{"compound": "Hf2ZrPdNiCuAl3", "space_group": "Pm", "method": "DFT-r2SCAN", "mean distance from Zr to its 11 nearest neighbours [Å]": 2.931, "mean distance from Hf to its 11 nearest neighbours [Å]": 2.921}
{"compound": "Zr2ScPt3Zn3", "space_group": "Amm2, no. 38", "method": "DFT-r2SCAN", "mean distance from Zr to its 11 nearest neighbours [Å]": 2.942}